Formula, Space group, Theory, Result
triclinic C18H18N2O, "P-1, no. 2", r2SCAN+rVV10, m*_DOS (electrons) 4.7 m_0; effective density of states in the conduction band at 300 K 2.6e+20 per cm³; E_CB2 − E_CB1 0.15 eV; effective mass of holes 8.6 m_0; density-of-states mass md* for holes 9.3 m_0; valence band effective density of states Nv at 300 K 7.1e+20 per cm³
monoclinic BaBeCl4, "P2_1/m, no. 11", r2SCAN+rVV10, m*_DOS (electrons) 5.3 m_0; effective density of states in the conduction band at 300 K 3.1e+20 per cm³; E_CB2 − E_CB1 0.00 eV; effective mass of holes 3.7 m_0; density-of-states mass md* for holes 5.7 m_0; valence band effective density of states Nv at 300 K 3.4e+20 per cm³
trigonal YSc2N3, "P-3m1, no. 164", r2SCAN meta-GGA, m*_DOS (electrons) 0.70 m_0; effective density of states in the conduction band at 300 K 1.5e+19 per cm³; E_CB2 − E_CB1 3.04 eV; effective mass of holes 0.49 m_0; density-of-states mass md* for holes 0.61 m_0; valence band effective density of states Nv at 300 K 1.2e+19 per cm³
tetragonal Ag2(SH)Cl, "P4mm, no. 99", r2SCAN+rVV10, m*_DOS (electrons) 0.40 m_0; effective density of states in the conduction band at 300 K 6.5e+18 per cm³; E_CB2 − E_CB1 0.78 eV; effective mass of holes 0.93 m_0; density-of-states mass md* for holes 1.5 m_0; valence band effective density of states Nv at 300 K 4.7e+19 per cm³
rhombohedral NiCo3Cr8S16, "R3m, no. 160", r2SCAN meta-GGA, m*_DOS (electrons) 9.1 m_0; effective density of states in the conduction band at 300 K 6.9e+20 per cm³; gap to the next-higher conduction band in the same spin channel 0.10 eV; effective mass of holes 5.8 m_0; density-of-states mass md* for holes 10 m_0; valence band effective density of states Nv at 300 K 8.3e+20 per cm³
trigonal CsCaNdBr6, "P-31c, no. 163", r2SCAN+rVV10, m*_DOS (electrons) 13 m_0; effective density of states in the conduction band at 300 K 1.2e+21 per cm³; E_CB2 − E_CB1 0.00 eV; effective mass of holes 4.6 m_0; density-of-states mass md* for holes 11 m_0; valence band effective density of states Nv at 300 K 9.1e+20 per cm³
K3Nd3US8, R-3m, r2SCAN+rVV10, m*_DOS (electrons) 14 m_0; effective density of states in the conduction band at 300 K 1.3e+21 per cm³; gap to the next-higher conduction band in the same spin channel 0.14 eV; effective mass of holes 4.9 m_0; density-of-states mass md* for holes 5.6 m_0; valence band effective density of states Nv at 300 K 3.4e+20 per cm³
tetragonal LiBrF4, "I-4, no. 82", r2SCAN meta-GGA, m*_DOS (electrons) 4.2 m_0; effective density of states in the conduction band at 300 K 2.2e+20 per cm³; E_CB2 − E_CB1 0.36 eV; effective mass of holes 5.4 m_0; density-of-states mass md* for holes 5.5 m_0; valence band effective density of states Nv at 300 K 3.2e+20 per cm³
cubic CdMnCr4Se8, "F-43m, no. 216", r2SCAN meta-GGA, m*_DOS (electrons) 1.1 m_0; effective density of states in the conduction band at 300 K 2.7e+19 per cm³; gap to the next-higher conduction band in the same spin channel 0.07 eV; energy distance to the bottom of the conduction band of opposite spin 0.37 eV; effective mass of holes 2.0 m_0; density-of-states mass md* for holes 2.7 m_0
monoclinic NiV2O6, "C2/c, no. 15", r2SCAN+U, m*_DOS (electrons) 10 m_0; effective density of states in the conduction band at 300 K 8.3e+20 per cm³; gap to the next-higher conduction band in the same spin channel 0.00 eV; energy distance to the bottom of the conduction band of opposite spin 0.01 eV; effective mass of holes 6.4 m_0; density-of-states mass md* for holes 3.8 m_0
SrIr2As2, P3221, r2SCAN meta-GGA, m*_DOS (electrons) 2.0 m_0; effective density of states in the conduction band at 300 K 7.3e+19 per cm³; E_CB2 − E_CB1 0.16 eV; effective mass of holes 0.58 m_0; density-of-states mass md* for holes 1.9 m_0; valence band effective density of states Nv at 300 K 6.7e+19 per cm³
K2FeAlB2P4O16(OH)2, P1, r2SCAN+U, m*_DOS (electrons) 26 m_0; effective density of states in the conduction band at 300 K 3.2e+21 per cm³; gap to the next-higher conduction band in the same spin channel 0.04 eV; effective mass of holes 8.6 m_0; density-of-states mass md* for holes 8.5 m_0; valence band effective density of states Nv at 300 K 6.2e+20 per cm³
monoclinic Li2AgCaF8, "C2/m, no. 12", r2SCAN meta-GGA, m*_DOS (electrons) 11 m_0; effective density of states in the conduction band at 300 K 9e+20 per cm³; gap to the next-higher conduction band in the same spin channel 0.03 eV; effective mass of holes 9.1 m_0; density-of-states mass md* for holes 23 m_0; valence band effective density of states Nv at 300 K 2.8e+21 per cm³
tetragonal LiCuBr2, "I-42d, no. 122", r2SCAN meta-GGA, m*_DOS (electrons) 0.33 m_0; effective density of states in the conduction band at 300 K 4.8e+18 per cm³; E_CB2 − E_CB1 1.48 eV; effective mass of holes 3.5 m_0; density-of-states mass md* for holes 3.7 m_0; valence band effective density of states Nv at 300 K 1.8e+20 per cm³
monoclinic In2PaI4Cl2, "C2/m, no. 12", r2SCAN+rVV10, m*_DOS (electrons) 4.2 m_0; effective density of states in the conduction band at 300 K 2.2e+20 per cm³; gap to the next-higher conduction band in the same spin channel 0.01 eV; energy distance to the bottom of the conduction band of opposite spin 0.49 eV; density-of-states mass md* for holes 15 m_0; valence band effective density of states Nv at 300 K 1.4e+21 per cm³
hexagonal Ba3OsN3, "P6_3/m, no. 176", r2SCAN meta-GGA, m*_DOS (electrons) 4.5 m_0; effective density of states in the conduction band at 300 K 2.4e+20 per cm³; gap to the next-higher conduction band in the same spin channel 0.05 eV; effective mass of holes 2.3 m_0; density-of-states mass md* for holes 6.1 m_0; valence band effective density of states Nv at 300 K 3.8e+20 per cm³